First-principles data

Q: What does DFT-PBE give for a Bi_Ge center (next to 1 C) in Ge3Si2C in Cm (1-in-18 replacement)?
A: The density of states within about 0.4 eV of the Fermi energy is 0.133 states/eV per atom.